First-principles data

According to DFT-r2SCAN, Mg6V4O13(AsO4)2 (C2/m) has a formation energy of -2.53 eV/atom.